HSE run on Si hopping along O-Si⁴⁺-O at a Si(110)/SiO2 interface, model B (around 28: Si-O-Si 152° and 157°) finished: migration barrier = 0.88 eV
HSE run on Ge jump along Si(1+)-Si(1+)-O at the SiO₂/Si(110) interface (model A, entry 30: Si-Si distance 2.36 Å, Si-O-Si angle 143°) finished: migration barrier = 0.68 eV
r²SCAN (VASP, on a learned potential's structure) run on P migration along the Si⁰-Si²⁺-O path at the Si(110)/SiO₂ interface under +2.0% strain (model E, entry 30, Si-Si bond length 2.35 Å, Si-O-Si bond angle 138°) finished: migration barrier = 1.38 eV
HSE06 (VASP, on relaxed structures, arrangements: 3, test path: True) run on atom of antimony moving along the Si(III)-O-Si(IV) bridge (no. 19, bridging angle 143°) at the model A interface of silicon (110) and SiO₂ under an applied strain of -1.2% finished: migration barrier = 0.2 eV
HSE06 (CP2K, on relaxed structures, mesh: 1, relaxer: hse06) run on B migration along the Si¹⁺–Si¹⁺–O path at the Si(110)/SiO₂ interface under -1.2% strain (model A, entry 30, Si–Si bond length 2.36 Å, Si–O–Si bond angle 143°) finished: migration barrier = 1.02 eV
HSE06 (CP2K, on relaxed structures, mesh: 1) run on interfacial F diffusion step in Si(001)/SiO₂ (model B, entry 22, path Si⁰→Si²⁺→O, r(Si-Si) = 2.35 Å, θ(Si-O-Si) = 142°, charge = -1) finished: migration barrier = 1.59 eV
r²SCAN (VASP, on a learned potential's structure) run on O hopping along O-Si⁴⁺-O in amorphous SiO2, model D (around 100: Si-O-Si 133° and 128°) at +7.0% strain finished: migration barrier = 2.67 eV
HSE06 (VASP, on relaxed structures, arrangements: 3, test path: True) run on O→S_O hop of S across Si⁴⁺ in a-SiO₂ (model A, site 144, θ(Si–O–Si) = 174°, 131°) finished: migration barrier = 0.11 eV
HSE06 (VASP, on relaxed structures, arrangements: 3, test path: True) run on sulfur jump along Si(IV)-N-Si(IV) in -2.1%-strained amorphous SiO₂ (model B, across bridge 1, a 114° Si-O-Si bridge with O replaced by N) finished: migration barrier = 0.65 eV